First-principles data

compound  space group  case  method  remark  result
bixbyite In2O3  Ia-3  Be on In's site, charge -1, on the In site with 6 O at 2.13 to 2.23 Å, atom: O with 1 Be at 1.62 Å and 3 In at 2.22 to 2.31 Å, 1.6 Å from the defect  PBEsol ΔSCF on r2SCAN geometries  such values missed their lab check  O 1s core-level shift (CLS) referenced to the ideal bulk crystal -0.27 eV
hydroxylated monoclinic HfO2(001), with 7.6 bridging OH per nm²  -  Mo atom (in ClMoO2; bonded to 2 O and Cl, and to 3 O of the surface) of the adsorbed product of the step O-H* + MoO2Cl2 → O-MoO2Cl* + HCl, coverage 0.95 per nm²  r2SCAN ΔSCF on r2SCAN+rVV10 geometries  its lab check passed, but had no case like this; its calibration, in a metal, may not carry over; the product may have lower forms; less sure, as electrons probably drifted into a level that the hole pulls down; functionals disagree widely; less sure for a transition metal in a compound  Mo 3d5/2 BE (vs. E_vac of the adsorbate-free surface, one-point calibration to experiment) 237.58 eV
isolated neutral Cs–Au atom pair  -  lowest electronic state found, relative to the separate atoms  scalar-relativistic Hartree-Fock  not checked against measurements  interatomic potential at 0.4 Å 9118.7 eV; interatomic potential at 0.45 Å 6388.1 eV; interatomic potential at 0.5 Å 4635.6 eV; interatomic potential at 0.6 Å 2601.4 eV; interatomic potential at 0.7 Å 1513.8 eV; interatomic potential at 0.8 Å 920.5 eV
Co_2 on Si(111) terminated with 1 ML CH3, counted as one CH3 per top Si atom  -  lowest form found, unreacted with the surface  r2SCAN+rVV10  this method missed its lab check; may include a change of the surface itself; an atom lies within the surface; a much lower form may have been missed; the flat form isn't level  energy released per atom on forming the adsorbed cluster from free gas-phase atoms (positive if exothermic) 3.45 eV
splitting of chemisorbed CH3CH2CH2CH into adsorbed CH3CH2CH2C and a hydrogen adatom on Al-terminated Al3Ti(110)  -  -  harmonic transition-state theory on RPBE//rev-vdW-DF2  -  base-10 logarithm of the forward reaction rate constant in s⁻¹ at 200 °C 7.8; base-10 logarithm of the forward reaction rate constant in s⁻¹ at 300 °C 8.7; base-10 logarithm of the forward reaction rate constant in s⁻¹ at 400 °C 9.4; log10(k_rev/s⁻¹) at 300 °C, per site at unit coverages 10.9
an isolated pair of neutral N and Cu atoms  -  lowest electronic state found, relative to the separate atoms  scalar-relativistic PBE0  not checked against measurements  interatomic potential at 0.9 Å 40.24 eV; interatomic potential at 1 Å 23.64 eV; interatomic potential at 1.1 Å 13.15 eV; interatomic potential at 1.2 Å 6.625 eV; interatomic potential at 1.3 Å 2.654 eV; interatomic potential at 1.4 Å 0.326 eV
dissociative electron attachment to gas-phase CoOF2 yielding O⁻ and CoF2  -  -  ωB97M-V//ωB97X-D3(BJ)  not checked against measurements; unsure, as CCSD(T) disagrees  0 K thermochemical threshold energy -0.06 eV
the fourth transition state in the aqueous cleavage of the Si-O bond of SiF3-OPO(OH)2 (a cluster model of phosphosilicate glass) by HF  -  3 further explicit waters, etchant at 1 mol/L, associative path; at this point: Si-O breaks and H transfer  ωB97M-V/SMD//B3LYP-D4  -  Si-O Wiberg bond order (bond to the leaving group) 0.05; net atomic charge of the silicon centre from intrinsic atomic orbitals 2.07 e; IAO partial charge of the leaving oxygen atom -0.86 e
appearance of F⁺ from gaseous SF4 under electron impact (co-products: SF3 + 2 e⁻)  -  -  CCSD(T)//ωB97X-D3(BJ)  not checked against measurements  0 K thermochemical threshold energy 21.40 eV
low quartz (SiO2)  -  Cu in an interstitial position, charge +2, spin 1/2, about C1 symmetry, nucleus: O with 2 Si at 1.65 to 1.67 Å and 1 Cu at 2.26 Å, 2.26 Å from the atom with the most spin  hybrid DFT (HSE06)  the sign means little, as η is near 1  eQV_zz/h at the ¹⁷O nucleus -4.61 MHz; electric field gradient asymmetry parameter 0.99
a-Si3N4 with 4.3 NH2/nm² and 4.3 NH/nm²  -  reaction [C5H7O2]* + Hf(OiPr)4 → OiPr* + [C5H7O2]Hf(OiPr)3 (Hf(OiPr)4 = tetraisopropoxohafnium) at a full inhibitor layer of acetylacetone (enol) (bound by Hacac + NH2* → C5H7O2* + NH3; 3.4 per nm²), 1.16 nm² cell, gas at 10 Pa  transition-state theory on ωB97M-V//r2SCAN+rVV10  not checked against measurements; crowded by its periodic images; from a constrained structure, not a true saddle; its edge-sharing tetrahedra may be unusually reactive; one patch of a glass that a learned potential made; the slab has a lower form; with estimated vibrations  log10 of the rate constant from the adsorbed state in s⁻¹ at 250 °C -39.7
clean W(110)  -  reaction IiPr → C9H15N2* + H* (by C-H scission; IiPr = 1,3-diisopropylimidazol-2-ylidene), 1.13 nm² cell, gas at 10 Pa  transition-state theory on optB88-vdW//r2SCAN+rVV10  r2SCAN+rVV10 missed its lab check on sticking probabilities; assumes that the H is carried off  base-10 logarithm of the per-site net rate in s⁻¹ at 150 °C, assuming no competing reactions 4.3; base-10 logarithm of the per-site net rate in s⁻¹ at 250 °C, assuming no competing reactions 4.3; base-10 logarithm of the per-site net rate in s⁻¹ at 350 °C, assuming no competing reactions 4.2; base-10 logarithm of the per-site net rate in s⁻¹ at 450 °C, assuming no competing reactions 4.2